At the revTPSS level, rock-salt TbN (remark: doubtful) shows an average DOS within approximately ±0.2 eV of the Fermi level of 0.645 states/eV per atom and a spin polarization near the Fermi level of -86.18 %. At the GGA-PBE level, Ni2B [I4/mcm] (-2% (100) biaxial strain) shows an average DOS within approximately ±0.2 eV of the Fermi level of 0.637 states/eV per atom and a strain-induced change in total energy of 8.538 meV atom⁻¹. At the PBEsol+SOC level, BiIn [P4/nmm] (uniaxially strained by +1.2% along [001]) shows an average DOS within approximately ±0.2 eV of the Fermi level of 0.188 states/eV per atom and a mean magnitude of the group velocity on the Fermi surface of 4.840 10⁵ m/s. At the GGA-PBE level, ordered Ga0.5In0.5Sb [C2/m] shows an average DOS within approximately ±0.2 eV of the Fermi level of 0.416 states/eV per atom and a mean magnitude of the group velocity on the Fermi surface of 9.556 10⁵ m/s. According to GGA-PBEsol, Ga2MnSiO6 [P-6m2] has an average DOS within approximately ±0.2 eV of the Fermi level of 0.171 states/eV per atom, a spin polarization near the Fermi level of 2.27 % and a largest local magnetic moment (spin contribution) of 3.811 μ_B. According to LAK, Sn2CGe [P-4m2] has an average DOS within approximately ±0.2 eV of the Fermi level of 0.036 states/eV per atom. According to PW91, Rh2LaAs2 [P4/nmm] (+1.5% (001) biaxial strain) has an average DOS within approximately ±0.2 eV of the Fermi level of 0.759 states/eV per atom. At the GGA-PBEsol level, Li2ZrMoO4 [P-6m2] (+1.5% biaxial strain in the (0001) plane) shows an average DOS within approximately ±0.2 eV of the Fermi level of 0.687 states/eV per atom and a strain-induced change in total energy of 4.009 meV atom⁻¹. At the GGA-PBEsol level, WVO5 [I4mm] (lattice parameters set to ZrWO5 values) shows an average DOS within approximately ±0.2 eV of the Fermi level of 0.419 states/eV per atom. According to LDA, PdTh [Pnma] has an average DOS within approximately ±0.2 eV of the Fermi level of 0.892 states/eV per atom. According to LAK, WSO6 [P4/mmm] (at a pressure of 3 GPa) has an average DOS within approximately ±0.2 eV of the Fermi level of 0.266 states/eV per atom. At the LDA level, CuCdO2 [R3m] (+1% axial strain along [0001] at fixed cross-section) shows an average DOS within approximately ±0.2 eV of the Fermi level of 0.823 states/eV per atom, a mean magnitude of the group velocity on the Fermi surface of 1.892 10⁵ m/s and a largest local magnetic moment (spin contribution) of 0.000 μ_B. At the LDA level, Pd2GeSi [P21] shows an average DOS within approximately ±0.2 eV of the Fermi level of 0.289 states/eV per atom. According to RPBE, B1 ZrN (-3% (001) biaxial strain) has an average DOS within approximately ±0.2 eV of the Fermi level of 0.330 states/eV per atom, a mean magnitude of the group velocity on the Fermi surface of 10.03 10⁵ m/s, a strain-induced change in total energy of 43.51 meV atom⁻¹ and a mean in-plane normal stress in the tension-positive convention of -20.37 GPa. At the TPSS level, Cd3WS6 [Fm-3m] shows an average DOS within approximately ±0.2 eV of the Fermi level of 0.781 states/eV per atom. At the r²SCAN level, NiMnSe2 [P-3m1] (remark: doubtful) shows an average DOS within approximately ±0.2 eV of the Fermi level of 0.114 states/eV per atom, a spin polarization near the Fermi level of 98.21 % and a largest local magnetic moment (spin contribution) of 3.955 μ_B. At the GGA-PBEsol level, W2NiCuAl4 [P4/mmm] (-0.8% biaxial strain in the (001) plane) shows an average DOS within approximately ±0.2 eV of the Fermi level of 0.921 states/eV per atom, a strain-induced change in total energy of 1.424 meV atom⁻¹ and a mean in-plane normal stress in the tension-positive convention of -1.750 GPa. At the LDA (VWN) level, NbCrN2 [R-3m] shows an average DOS within approximately ±0.2 eV of the Fermi level of 0.496 states/eV per atom, a mean magnitude of the group velocity on the Fermi surface of 5.127 10⁵ m/s, a spin polarization near the Fermi level of -8.63 % and a largest local magnetic moment (spin contribution) of 1.672 μ_B. According to GGA-PBEsol, NiCoSi4 [P4/mmm] (+1% (001) biaxial strain) has an average DOS within approximately ±0.2 eV of the Fermi level of 0.180 states/eV per atom, a strain-induced change in total energy of 1.577 meV atom⁻¹ and a mean in-plane normal stress in the tension-positive convention of 2.077 GPa. At the SCAN level, Ni3Au3Sn2 [Pm] shows an average DOS within approximately ±0.2 eV of the Fermi level of 0.487 states/eV per atom. According to r²SCAN+rVV10, TiNiAl4 [Amm2] (+3% shear strain between [100] and [001]) has an average DOS within approximately ±0.2 eV of the Fermi level of 0.493 states/eV per atom, a strain-induced change in total energy of 4.033 meV atom⁻¹ and a shear stress of 2.999 GPa. According to optB88-vdW, GaAg6Sb [Pmm2] (uniaxially strained by -1.5% along [100]) has an average DOS within approximately ±0.2 eV of the Fermi level of 0.293 states/eV per atom. At the GGA-PBE level, Ti4TaC5 [I4/mmm] shows an average DOS within approximately ±0.2 eV of the Fermi level of 0.215 states/eV per atom. At the GGA-PBE level, Zr2Ti3N5 [C2/m] (-0.75% biaxial strain in the (001) plane) shows an average DOS within approximately ±0.2 eV of the Fermi level of 0.416 states/eV per atom, a strain-induced change in total energy of 2.087 meV atom⁻¹ and a mean in-plane normal stress in the tension-positive convention of -4.057 GPa.